Simulation summary

Crystal; Symmetry; System; Theory; Remark; Result
KCrC4H4O10; #12; neutral Cr interstitial, 40-site supercell; LDA; -; "M_tot per cell 8 μB; max. atomic spin moment m_s 3.495 μB"
K2Pb2AsSb; #156; neutral Sb vacancy defect, 24-site supercell; HSE; doubtful: the moment doesn't fit the electron count, so bands are partly filled on this k-mesh; "M_tot per cell 0.502 μB; max. atomic spin moment m_s 0.040 μB"
Sb2S3; -; neutral Sb vacancy (3-fold site) in a sheet, 30-atom cell; r²SCAN; -; "M_tot per cell 1 μB; max. atomic spin moment m_s 0.189 μB"
ilmenite-type MgGeO3; R-3; Pt substituting for Mg, 1 in 8; GGA-PBEsol; -; "M_tot per cell 1.999 μB; max. atomic spin moment m_s 1.284 μB; median optical transition energy 9.729 eV"
Hf2NbCr2C5; R3m; neutral Nb-on-Hf antisite (site 1 of 2), 40-atom cell; GGA-PBEsol; doubtful: the cells may differ in a second way, such as a distortion that only some of them made, so their differences needn't come from the stated change; M_tot per cell 3.49 μB
Zr2N2Se; P63/mmc; Ge substituting for N, 1 in 16; MS-PBEl; -; "M_tot per cell 0.986 μB; max. atomic spin moment m_s 0.166 μB"
CdZn3O4; R-3m; neutral Zn vacancy (site 1 of 2), 32-atom cell; r2SCAN+rVV10; -; "M_tot per cell 2 μB; max. atomic spin moment m_s 0.168 μB"
B4P3Sb; Amm2; neutral P vacancy (site 1 of 2), 64-atom cell; r2SCAN+rVV10; doubtful: the moment doesn't fit the electron count, so bands are partly filled on this k-mesh; "M_tot per cell 0.500 μB; max. atomic spin moment m_s 0.097 μB"